Computed values

* SrAgScS₃ (P2₁/m): r2SCAN meta-GGA formation energy per atom -1.75 eV atom⁻¹
* Gd₂TcGa₆ (Fm-3m): r2SCAN meta-GGA formation energy per atom -0.57 eV atom⁻¹
* TlAcOBr2 (P4/nmm): r2SCAN+rVV10 formation energy per atom -2.30 eV atom⁻¹
* Ag₄OF₃ (C2/m): r2SCAN meta-GGA formation energy per atom -0.84 eV atom⁻¹
* Sr₂Au₄Sn₃Bi (P-4m2): r2SCAN meta-GGA formation energy per atom -0.56 eV atom⁻¹
* Sr2PtGa10 (I4/mmm): r2SCAN meta-GGA formation energy per atom -0.53 eV atom⁻¹
* Zr2Ni3Pt3 (Pmmm): r2SCAN meta-GGA formation energy per atom -0.79 eV atom⁻¹
* Ni₂WSe₄ (I-42m): r2SCAN+rVV10 formation energy per atom -0.34 eV atom⁻¹
* TiTa(PO₄)₃ (R3c): r2SCAN meta-GGA formation energy per atom -2.76 eV atom⁻¹
* SrRhPdBi₂ (P2₁/m): r2SCAN+rVV10 formation energy per atom -0.55 eV atom⁻¹
* Ca₄ZrTa₃N₈ (R-3m): r2SCAN meta-GGA formation energy per atom -1.52 eV atom⁻¹
* Ti5MnRu4 (P4/mmm): r2SCAN meta-GGA formation energy per atom -0.70 eV atom⁻¹